Calculated properties

ordered In0.4Ga0.2Al0.4P (R3m), +1% biaxial strain in the (10-10) plane | DFT (r2SCAN) | hole effective mass (harmonic mean over directions) 0.281 m0